interstitial B at the Σ11 (113)[1-10] symmetric tilt grain boundary in fluorite CoSi2, 2.13 solute atoms per nm²
functional: DFT-r2SCAN
minimum B-Co distance: 2.05 angstrom
minimum B-Si distance: 2.08 angstrom
Δδ<sub>n</sub> (normal expansion, relative to clean GB): 0.14 angstrom